Computed values

compound & space group & system & theory & remark & calculated electronic band gap [eV] \\
\hline
SiSSe & P2$_{1}$/c & nanosheet, 1-layer slab & HISS & - & 4.42 \\
FeSbTe & Pnma & - & HISS & not the ground state; doubtful: it relaxed to a cell whose proportions differ from the given one's by over 8% & 0.27 \\
ordered In$_{0.2}$Ga$_{0.4}$Al$_{0.4}$N (110) surface & I4mm & 4.3 Å thick layer & DFT (PBEsol) & - & 0.65 \\
ordered PtS$_{1.5}$Se$_{0.5}$ & P2/m & nanosheet, 1-layer slab & rMS-RPBEl & - & 1.83 \\
Nb3N2 & R-3c & (10-11) surface, 4.3 Å film & DFT (PBEsol) & - & 0.00 \\
MnP-type IrSi & Pnma & - & r2SCAN+D3(BJ) & - & 0.00 \\
MgAg$_{2}$Cu (100) surface & I$\bar{4}$m2 & 3.9 Å thick layer & v2-sregTM & - & 0.00 \\
Hf$_{3}$TaS$_{2}$Se$_{6}$ & P2/m & nanosheet, 1-layer slab & r2SCAN+D3(BJ) & - & 0.00 \\
ZrRuCoGa (110) surface & F$\bar{4}$3m & 6.5 Å thick layer & hybrid DFT (HSE06) & - & 0.00 \\
Ag$_{5}$Cu$_{4}$ (100) surface & Fmm2 & 7.8 Å thick layer & HSE12 & - & 0.00 \\
Ag$_{2}$Cu$_{3}$ (101) surface & I4/mmm & 8.2 Å thick layer & hybrid DFT (HSE06) & - & 0.00 \\
Mg$_{4}$In$_{3}$ & P6$_{3}$/m & - & hybrid DFT (HSE06) & - & 0.00 \\
Ba$_{4}$Au$_{3}$ & - & (10$\bar{1}$1) surface slab, ~9 Å thick, outermost Ba replaced by Ca & hybrid DFT (HSE06) & - & 0.00 \\
trigonal cesium hexachlorocerate(IV) & P3̄m1, No. 164 & - & hybrid DFT (HSE06) & - & 3.38 \\
PtPdTe$_{3}$S & P3m1 & nanosheet, 1-layer slab & OFR2 & - & 0.00 \\
Cu6Zn5Ge & P2/m & - & DFT (PBEsol) & - & 0.00 \\
CaNiPN (100) surface & P4/nmm & 7.2 Å thick layer & hybrid DFT (HSE06) & - & 0.00 \\
Sr$_{3}$Pt$_{4}$Ge$_{2}$ (110) surface & C2/m & 7.9 Å thick layer & HSEsol & - & 0.00 \\
Ta$_{6}$Mo (10$\bar{1}$0) surface & R$\bar{3}$ & 10.5 Å thick layer & hybrid DFT (HSE06) & - & 0.00 \\
FrLuSe$_{2}$ & - & (11$\bar{2}$0) surface slab, approximately 8 Å thick, indexed in the ordered unit cell, with Rb on the outermost Fr sites & hybrid DFT (HSE06) & - & 2.80 \\
Hf$_{2}$TiCrN$_{4}$ & I$\bar{4}$m2 & - & hybrid DFT (HSE06) & - & 0.00 \\
ordered Cd$_{0.75}$Hg$_{0.25}$S$_{0.5}$Se$_{0.5}$ (11$\bar{2}$0) surface & R3m & 8.4 Å thick layer & DFT (PBEsol) & - & 1.23 \\
Ta$_{5}$Te$_{2}$ & I4/mmm & nanosheet, 1-layer slab & HSE06+D3(BJ) & - & 0.00 \\
HgGa$_{2}$Se$_{2}$ & - & (010) surface slab, approximately 9 Å in thickness, {11-20}-oriented with respect to the parent hexagonal axes & sX-LDA & - & 0.91 \\